Calculations on the reaction RuCp2* → Ru(cyclo[CCHCHCHCH])(Cp)* + H* on Ru(10-15) precovered with 1.8 (Cp) per nm² (1.69 nm² cell) with RPBE//rev-vdW-DF2 yield a transition-state energy relative to the gas-phase reactant of 1.04 eV.
Calculations on HCOOH* dissociation to COOH* + H* on CO/Mo(110) with 10.7 CO species/nm² (1.12 nm² cell) with r2SCAN+rVV10//rev-vdW-DF2 (remark: the same calculation in rev-vdW-DF2 missed its lab check on clean surfaces' barriers; the barrier may be too high, as the path starts above the reactants' lowest state; any barrier to entering the layer is left out) yield a transition-state energy relative to the gas-phase reactant of -0.14 eV.
Calculations on CH₃CH₂OH* dissociation to CH₃CH₂O* + H* on PF₃/Ir(111) with 2.9 PF₃ species/nm² (1.03 nm² cell) with optB88-vdW//rev-vdW-DF2 (remark: the same calculation in rev-vdW-DF2 missed its lab check on clean surfaces' barriers; any barrier to entering the layer is left out) yield a transition-state energy relative to the gas-phase reactant of -0.20 eV.
Calculations on the conversion of surface-bound H₂O₂ to surface-bound OOH and one H adatom on Rh(111) with acac preadsorbed at an areal density of 1.9 nm⁻² (1.57 nm² cell, acac: acetylacetonate) with optB88-vdW//rev-vdW-DF2 (remark: the same calculation in rev-vdW-DF2 missed its lab check on clean surfaces' barriers; any barrier to entering the layer is left out; only an estimate, as no saddle converged; a reactant or product has no intact minimum; further bonds break past the saddle) yield a transition-state energy relative to the gas-phase reactant of -0.34 eV.